DFT results

ZrSeBr (Pmmn)
functional: r²SCAN
smallest principal value of ħω_p: 0.74 eV
Ep,mid/Ep,max of the three principal plasma energies: 0.60
solar absorptivity of a planar surface: 60 %
daylight transmittance at a film thickness of 10 nm: 73 %
localized surface plasmon resonance quality factor −ε1/ε2 at 633 nm: 0.00
reflectance at 633 nm: 26 %

Sc5SiTe5 (C2/m), (101) surface
functional: r²SCAN
surface energy: 0.49 J m⁻²